HSE06 hybrid DFT gives a (11-20)-oriented surface of K2CuIrH6 (#164) (film thickness 5.6 Å) a surface energy per unit area of 0.29 J/m^2.